Simulation summary

tetragonal PNCl₂ (dichlorophosphazene) (P4₁) by rev-vdW-DF2 → density ρ 2.22 g/cm^3, energy above the convex hull of competing phases -24 meV/atom [experiment: PNCl2 (orthorhombic, Pnma): density 1.98 g/cm³]